{"compound": "La2Ir2Pt2P3", "space_group": "I-4m2", "method": "r2SCAN meta-GGA", "remark": "metallic, and in good metals electrons carry most of the heat", "B/G": 2.17, "longitudinal sound velocity [km s⁻¹]": 4.82, "shear sound velocity [km s⁻¹]": 2.58, "average speed of sound [km s⁻¹]": 2.88, "θ_D [K]": 325, "minimum phonon thermal conductivity [W/(m·K)]": 0.80}
{"compound": "HoRbO2", "space_group": "R-3m, no. 166", "method": "r2SCAN meta-GGA", "B/G": 1.68, "longitudinal sound velocity [km s⁻¹]": 4.85, "shear sound velocity [km s⁻¹]": 2.79, "average speed of sound [km s⁻¹]": 3.10, "θ_D [K]": 360, "minimum phonon thermal conductivity [W/(m·K)]": 0.88}
{"compound": "LaPd4Si2", "space_group": "P42/mnm", "method": "r2SCAN meta-GGA", "remark": "metallic, and in good metals electrons carry most of the heat", "B/G": 2.90, "longitudinal sound velocity [km s⁻¹]": 4.95, "shear sound velocity [km s⁻¹]": 2.41, "average speed of sound [km s⁻¹]": 2.70, "θ_D [K]": 313, "minimum phonon thermal conductivity [W/(m·K)]": 0.82}
{"compound": "PtMnHf2", "space_group": "P4/mmm, no. 123", "method": "r2SCAN meta-GGA", "remark": "metallic, and in good metals electrons carry most of the heat", "B/G": 2.57, "longitudinal sound velocity [km s⁻¹]": 4.36, "shear sound velocity [km s⁻¹]": 2.21, "average speed of sound [km s⁻¹]": 2.47, "θ_D [K]": 287, "minimum phonon thermal conductivity [W/(m·K)]": 0.74}
{"compound": "Zn2Rh7Y3", "space_group": "R-3m, no. 166", "method": "r2SCAN meta-GGA", "remark": "metallic, and in good metals electrons carry most of the heat", "B/G": 2.81, "longitudinal sound velocity [km s⁻¹]": 5.14, "shear sound velocity [km s⁻¹]": 2.53, "average speed of sound [km s⁻¹]": 2.84, "θ_D [K]": 329, "minimum phonon thermal conductivity [W/(m·K)]": 0.86}
{"compound": "ZnPd2Sr2", "space_group": "C2/c, no. 15", "method": "r2SCAN meta-GGA", "remark": "metallic, and in good metals electrons carry most of the heat", "B/G": 2.31, "longitudinal sound velocity [km s⁻¹]": 3.67, "shear sound velocity [km s⁻¹]": 1.92, "average speed of sound [km s⁻¹]": 2.15, "θ_D [K]": 222, "minimum phonon thermal conductivity [W/(m·K)]": 0.50}
{"compound": "HgBa2O2Br2", "space_group": "C2/m, no. 12", "method": "r2SCAN+rVV10", "B/G": 2.44, "longitudinal sound velocity [km s⁻¹]": 3.22, "shear sound velocity [km s⁻¹]": 1.66, "average speed of sound [km s⁻¹]": 1.85, "θ_D [K]": 187, "minimum phonon thermal conductivity [W/(m·K)]": 0.41}
{"compound": "SnIn2Cu2", "space_group": "C2/c, no. 15", "method": "r2SCAN meta-GGA", "remark": "metallic, and in good metals electrons carry most of the heat", "B/G": 2.49, "longitudinal sound velocity [km s⁻¹]": 3.71, "shear sound velocity [km s⁻¹]": 1.90, "average speed of sound [km s⁻¹]": 2.12, "θ_D [K]": 232, "minimum phonon thermal conductivity [W/(m·K)]": 0.56}
{"compound": "Sr2ZrPd3As4", "space_group": "P-4m2", "method": "r2SCAN meta-GGA", "remark": "metallic, and in good metals electrons carry most of the heat", "B/G": 2.83, "longitudinal sound velocity [km s⁻¹]": 4.26, "shear sound velocity [km s⁻¹]": 2.09, "average speed of sound [km s⁻¹]": 2.34, "θ_D [K]": 253, "minimum phonon thermal conductivity [W/(m·K)]": 0.62}
{"compound": "β-Y2NCl3", "space_group": "C2/m", "method": "r2SCAN meta-GGA", "B/G": 1.41, "longitudinal sound velocity [km s⁻¹]": 3.84, "shear sound velocity [km s⁻¹]": 2.32, "average speed of sound [km s⁻¹]": 2.57, "θ_D [K]": 269, "minimum phonon thermal conductivity [W/(m·K)]": 0.58}
{"compound": "NiTaB3", "space_group": "Cmcm, no. 63", "method": "r2SCAN meta-GGA", "remark": "metallic, and in good metals electrons carry most of the heat", "B/G": 2.33, "longitudinal sound velocity [km s⁻¹]": 6.69, "shear sound velocity [km s⁻¹]": 3.49, "average speed of sound [km s⁻¹]": 3.91, "θ_D [K]": 564, "minimum phonon thermal conductivity [W/(m·K)]": 1.8}
{"compound": "PdMnTe4", "space_group": "C2/m, no. 12", "method": "r2SCAN+rVV10", "remark": "metallic, and in good metals electrons carry most of the heat", "B/G": 2.26, "longitudinal sound velocity [km s⁻¹]": 3.22, "shear sound velocity [km s⁻¹]": 1.70, "average speed of sound [km s⁻¹]": 1.90, "θ_D [K]": 193, "minimum phonon thermal conductivity [W/(m·K)]": 0.43}
{"compound": "CaTiPd6", "space_group": "P4/mmm", "method": "r2SCAN meta-GGA", "remark": "metallic, and in good metals electrons carry most of the heat", "B/G": 2.73, "longitudinal sound velocity [km s⁻¹]": 4.66, "shear sound velocity [km s⁻¹]": 2.31, "average speed of sound [km s⁻¹]": 2.60, "θ_D [K]": 307, "minimum phonon thermal conductivity [W/(m·K)]": 0.82}
{"compound": "Sn2AgGeAs4", "space_group": "I-42m, no. 121", "method": "r2SCAN+rVV10", "remark": "metallic, and in good metals electrons carry most of the heat", "B/G": 7.18, "longitudinal sound velocity [km s⁻¹]": 3.45, "shear sound velocity [km s⁻¹]": 1.18, "average speed of sound [km s⁻¹]": 1.34, "θ_D [K]": 134, "minimum phonon thermal conductivity [W/(m·K)]": 0.36}
{"compound": "In3Mg", "space_group": "I4/mmm, no. 139", "method": "r2SCAN meta-GGA", "remark": "metallic, and in good metals electrons carry most of the heat", "B/G": 4.37, "longitudinal sound velocity [km s⁻¹]": 3.04, "shear sound velocity [km s⁻¹]": 1.27, "average speed of sound [km s⁻¹]": 1.44, "θ_D [K]": 148, "minimum phonon thermal conductivity [W/(m·K)]": 0.37}
{"compound": "Ti4Ca4GeSi3O20", "space_group": "P1, no. 1", "method": "r2SCAN meta-GGA", "B/G": 1.90, "longitudinal sound velocity [km s⁻¹]": 7.71, "shear sound velocity [km s⁻¹]": 4.29, "average speed of sound [km s⁻¹]": 4.78, "θ_D [K]": 627, "minimum phonon thermal conductivity [W/(m·K)]": 1.8}